{"formula": "surface-bound SiI2 on silicon-terminated CoSi2(111)", "xc": "rev-vdW-DF2", "shortest adsorbate-to-substrate Si–Co bond distance [Å]": 2.22, "shortest bond between an Si atom of the adsorbate and an Si atom of the surface [Å]": 2.37, "I-Si bond length of the adsorbed species [Å]": 2.50}
{"formula": "adsorbed Si(CH3)2 on Co(0001)", "xc": "rev-vdW-DF2", "shortest adsorbate-to-substrate Si–Co bond distance [Å]": 2.29, "C-H bond length of the adsorbed species [Å]": 1.10, "C-Si bond length of the adsorbed species [Å]": 1.90}